DFT results

With r²SCAN, we obtain for Li2BiSbSe4 (#10) a volume of 24 Å³/atom.
With r²SCAN, we obtain for Rb2Cr3As3 (#38) a volume of 26 Å³/atom.
With r²SCAN, we obtain for HoZn3P3 (#194) a volume of 19 Å³/atom.
With r²SCAN, we obtain for TaAgAl2 (#123) a volume of 16 Å³/atom.
Calculations on Ca3Ni (Pnma) with r²SCAN yield a volume of 32 Å³/atom.
Calculations on Sc3Ag2Zn4 (#12) with r²SCAN yield a volume of 18 Å³/atom.
Calculations on Rb2CePaTe4 (#10) with r²SCAN+rVV10 yield a volume of 39 Å³/atom.
With r²SCAN, we obtain for Ti4Co (#87) a volume of 16 Å³/atom.